First-principles data

hexafluorobutadiene adsorbed on Ge(100)-(2×1), with one H on each dimer atom (non-dissociative adsorption, θ = 0.78 nm⁻²) was studied in rev-vdW-DF2//r²SCAN+rVV10 (remark: not checked against measurements; at best metastable, as a reacted form is lower in r2SCAN+rVV10), where its adsorption energy (negative if bound) equals -0.27 eV. Within optB88-vdW on rev-vdW-DF2 geometries, an ordered monolayer of the thiol C12H26S (R-SH → RS* + H*, R = dodecyl, H* on a surface anion) on bare rutile TiO2(110) (surface density 5.23 molecules per nm², 2 in each cell) (remark: not checked against measurements; sensitive to the slab's thickness; not every molecule is bonded to the surface; protons moved, so the layer isn't quite the equation's product) is found to have a reaction energy per molecule (from the uncoated surface and the gas, negative if favourable) of -2.03 eV. Within CCSD(T)//PBE0-D3(BJ), the gas-phase reaction Ti(C5Me5)(OMe)3 + H2 → Ti(C5Me5)H(OMe)2 + MeOH (remark: not checked against measurements) is found to have a reaction enthalpy at 298 K of 119.7 kJ/mol. a threefold-coordinated N with a dangling bond (bonded to three Al) near the Al₂O₃/Al₀.₂₅Ga₀.₇₅N(0001) interface (1.1 Å into the Al0.25Ga0.75N from interface 2, the N face, (000-1), of Al0.25Ga0.75N against Al2O3, total charge +1, reaction: among the atoms of N-H + H on an anion, a step that breaks N-H, Al-O and O-H and forms N-H and O-H) was studied in r2SCAN meta-GGA (remark: one path at one site in one model; a more direct path may be much lower; only H's modes are counted, with one too many at the saddle; not checked against measurements), where its zero-point correction to the forward barrier (with hydrogen) equals -0.121 eV, its zero-point correction to the forward barrier (with deuterium) equals -0.085 eV, its zero-point correction to the reverse barrier (with hydrogen) equals -0.116 eV, its zero-point correction to the reverse barrier (with deuterium) equals -0.082 eV, its zero-point correction to the reaction energy (with hydrogen) equals -0.005 eV and its zero-point correction to the reaction energy (with deuterium) equals -0.003 eV. Within r²SCAN + T-matrix and Boltzmann transport, an Y atom occupying a Ge lattice site in argutite (GeO₂) (charge -1, defect conc. 1E20 cm-3, w/o free-carrier scattering) (remark: this method missed its lab check on dopants that give free carriers; the defect's scattering is probably a little low; rough, as an atom is too loosely held to be harmonic) is found to have a mean phonon-defect scattering rate from the force-constant change alone (1.5 THz) of 3.0 ns⁻¹, a mean phonon-defect scattering rate from the force-constant change alone (2 THz) of 3.3 ns⁻¹, a mean phonon-defect scattering rate from the force-constant change alone (3 THz) of 11 ns⁻¹, a mean phonon-defect scattering rate from the force-constant change alone (4 THz) of 79 ns⁻¹, a mean phonon-defect scattering rate from the force-constant change alone (6 THz) of 100 ns⁻¹ and a mean phonon-defect scattering rate from the force-constant change alone (8 THz) of 140 ns⁻¹. The reaction La(C2H5)2* + F* → La vacancy + LaF(C2H5)2(g) at a top La atom (originally bonded to 9 F) on LaF3(0001) (1.33 nm² cell) was studied in RPBE//r²SCAN+rVV10 (remark: not checked against measurements; a state may be metastable), where its desorption energy of the etch product equals 1.96 eV. Within r2SCAN meta-GGA, Au on Si's site next to interstitial H in diamond cubic Si (Fd-3m) (charge +1, C1 symmetry, local vibrational mode: the highest of 2, mainly a stretch of Au-H) (remark: a nearby empty level may soften the modes too much) is found to have a harmonic wavenumber of 1512 cm-1, a harmonic wavenumber (64-site cell, one k-point) of 1471 cm-1 and a harmonic wavenumber (D in place of the defect's H) of 1073 cm-1. an O vacancy near the monoclinic-HfO₂(001)/amorphous-SiO₂ interface (6.0 Å into the amorphous SiO2 from interface 1, total charge 0, reaction: Si-Si + H2 → Si-H + H-Si) was studied in r²SCAN + transition-state theory with a kT/h prefactor (remark: one path at one site in one model; an end point may not be fully relaxed; not checked against measurements), where its log10 of the zero-point-corrected reverse rate per second (at 125 °C) equals -17.5 and its log10 of the zero-point-corrected reverse rate per second (at 400 °C) equals -4.9. P42/nmc tetragonal Hf₀.₅Zr₀.₅O₂ containing 6.25% germanium on the metal sites (epitaxial constraint: polar phase (111), biaxial strain -2%, orientation of lowest energy for this phase, 1 SQS, Hf₁₅Zr₁₅Ge₂O₆₄) was studied in DFT (PBEsol) (remark: the same calculation in r2SCAN+rVV10 missed its lab check; the tetragonal cell is distorted, and is tetragonal only on average), where its energy relative to the polar Pca21 film equals -25.1 meV per formula unit. Within scalar-relativistic ωB97M-V, the isolated neutral N–Sn diatomic system (lowest-energy electronic solution found, vs. two non-interacting atoms) (remark: not checked against measurements) is found to have an interaction energy (1.6 Å apart) of -0.857 eV and an interaction energy (1.8 Å apart) of -2.409 eV. anatase TiO2 ((001) film clamped to the lattice of SrRuO3, space group P41212, the ideal anatase cell's axes a ≤ b, single domain at 0 K and fixed strain) was studied in DFT-LDA (remark: the same calculation in r2SCAN+rVV10 missed its lab check), where its permittivity between fields of ±1 MV/cm (normal to the film) equals 33.5, its polarization induced by 1 MV/cm (normal to the film) equals 2.87 μC/cm² and its energy density stored at 1 MV/cm (normal to the film) equals 1.44 J/cm³. Within PBE0-D3(BJ) on r²SCAN+rVV10 geometries, the reaction Zr-O + HF → Zr-F + H-O of one molecule with one Zr-O bond in Zr₂Al₂O₇ with an amorphous structure (single typical site, bond length 2.38 Å, first shell of target Zr: 7 O, of leaving O: 1 Al and 3 Zr, angles to the bond at O: 87°, 90°, 129°) (remark: a learned potential made the glass) is found to have a calculated gap of the cell at Γ (before the molecule comes) of 5.81 eV. A Li atom occupying a Zn lattice site in ZnInGaO₄ (R3m) (Δμ_i = 0 for all elements, relative to the elemental phases) was studied in rev-vdW-DF2 with HSE06 band edges (remark: not checked against measurements), where its formation energy with Fermi level in mid gap equals 0.50 eV and its most stable charge with Fermi level in mid gap equals -1 e. An ordered monolayer of the thiol C18H38S (R-SH → RS* + ½ H2, R = octadecyl) on unmodified molybdenum (110) (surface density 3.58 molecules per nm², 1 in each cell) was studied in rev-vdW-DF2 (remark: this kind of calculation missed its lab check), where its monolayer thickness (from the uncoated surface's top atom to the molecules', not counting H) equals 16.9 Å. Within r²SCAN+rVV10, parallel-stacked bilayer H-MoTe₂ sliding from AbA BcB to AbA CaC (stacking notation starts at the bottom, capitals mark anions) (remark: not checked against measurements) is found to have a change in the electrostatic potential step (vacuum above minus below) of 103.3 mV, a switchable 2D polarization (half the magnitude of the change in the vertical dipole per area) of 0.457 pC/m, an interlayer binding energy of 21.04 meV/Å², a sliding barrier of 18.40 meV per unit cell, a sliding barrier per area of 1.699 meV/Å² and a peak interlayer shear stress of 421 MPa. Within r²SCAN on r²SCAN+rVV10 geometries, a surface Ru atom (bonded to 9 Ru, and to Cl of the adsorbate; level with the adsorbate-free surface's top heavy atom; one of 3 alike) beside reacted AlMe2Cl (split into CH3Al (on Ru), CH3 (on Ru) and Cl (on Ru)) on Ru(0001) (clean surface) (coverage = 0.99/nm2) (remark: other products may be lower) is found to have a Bader charge of Ru (ground state) of 0.07 e and a Bader charge of Ru (with the core hole, counting its charge) of -0.20 e.